DFT results

| Crystal | Symmetry | Case | observed | Theory | Remark | Energy of formation [eV per atom] |
|---|---|---|---|---|---|---|
| BaGe$_{2}$O$_{5}$ | P-1 | - | - | GGA-PBEsol | - | -2.12 |
| ordered In₀.₂₅Ga₀.₂₅Al₀.₅N | P4̄2m | - | - | GGA-PBEsol | - | -0.86 |
| TaNbO$_{5}$ | Pm | - | - | GGA-PBEsol | doubtful: it includes the strain energy of another functional's geometry | -2.77 |
| BaSrAl$_{2}$As$_{2}$ | Pm | - | - | r²SCAN | doubtful: it includes the strain energy of another functional's geometry | -0.74 |
| ZnZrSb$_{2}$ | R3m | - | - | PET-OMAD-S (machine-learned potential) | - | 0.11 |
| HfTiS$_{2}$Se$_{2}$ | - | ultrathin sheet | - | AM05 | doubtful: it includes the strain energy of another functional's geometry | -1.35 |
| RuFeS$_{4}$ | P2/m | - | - | LDA | - | -0.84 |
| MgHgSnGeO$_{6}$ | R3 | - | - | PW91 | doubtful: it includes the strain energy of another functional's geometry | -1.58 |
| B2 CuZn | - | - | formation enthalpy = -24.1 kJ/mol (ordered) | GGA-PBE | - | -0.09 |
| AlB2N2P | P3m1 | - | - | r²SCAN | - | -0.73 |
| Fe$_{2}$RuPd | P4/mmm | - | - | LDA | not the ground state; doubtful: it includes the strain energy of another functional's geometry | 0.15 |
| Mn$_{3}$Co$_{2}$PtGe$_{6}$ | Cmmm | - | - | PET-OMat-S (machine-learned potential) | - | -0.18 |
| Ti$_{2}$VMoN$_{4}$ | Cm | - | - | PET-MAD-S 1.6 (machine-learned potential) | - | -1.39 |
| SnSSe | R3m | - | - | r²SCAN+rVV10 | doubtful: it includes the strain energy of another functional's geometry | -0.20 |
| Co$_{2}$NiPtGe$_{2}$Si$_{2}$ | I4mm | - | - | GGA-PBE | doubtful: it includes the strain energy of another functional's geometry | -0.20 |
| Ga2SeS | P-6m2 | P-6m2 order with 0% unlike pairs | - | PBE+D3(BJ) | - | -0.64 |
| CaI$_{2}$ | - | ultrathin sheet | - | GGA-PBE | - | -1.92 |
| Ca$_{4}$Al$_{2}$TaNbO$_{12}$ | I4/mmm | - | - | GGA-PBEsol | doubtful: it includes the strain energy of another functional's geometry | -3.07 |
| Sn4C3Ge | R3m | - | - | r²SCAN+rVV10 | - | 0.71 |
| AlB$_{3}$N$_{2}$Sb$_{2}$ | Cm | - | - | TPSS | doubtful: it includes the strain energy of another functional's geometry | 0.16 |
| CuMnSb | I-4m2 | - | - | vdW-DF-cx | doubtful: it includes the strain energy of another functional's geometry | 0.28 |
| marcasite FeTe$_{2}$ | - | - | formation enthalpy = -0.249 eV/atom (298 K) | MACE-MPA-0 (machine-learned potential) | doubtful: it includes the strain energy of another functional's geometry | -0.21 |
| La$_{2}$ZnHfO$_{6}$ | Fm-3m | - | - | GGA-PBEsol | - | -2.99 |
| CuSn3 | P63/mmc | - | - | r²SCAN+D3(BJ) | doubtful: it includes the strain energy of another functional's geometry | 0.28 |
| MnPbSTe | R3m | - | - | GGA-PBE | not the ground state; doubtful: it includes the strain energy of another functional's geometry | -0.28 |
| HfZrSe$_{4}$ | Cmmm | - | - | GGA-PBEsol | - | -1.18 |
| HfTiW$_{2}$Si$_{4}$ | Pmm2 | - | - | r²SCAN+rVV10 | doubtful: it includes the strain energy of another functional's geometry | -0.22 |
| ZrSiC$_{2}$ | P3m1 | - | - | MACE-MPA-0 (machine-learned potential) | - | 0.02 |
| FeMn2SnO6 | R3 | - | - | r²SCAN+rVV10 | not the ground state; doubtful: it includes the strain energy of another functional's geometry | -1.86 |
| Pt$_{2}$VPdGe$_{2}$Si$_{2}$ | Pm | - | - | GGA-PBE | doubtful: it includes the strain energy of another functional's geometry | -0.41 |
| TmMnP2 | P4/nmm | - | - | GGA-PBE | - | -0.97 |
| HgZnTe$_{2}$ | P3m1 | - | - | LDA | - | -0.26 |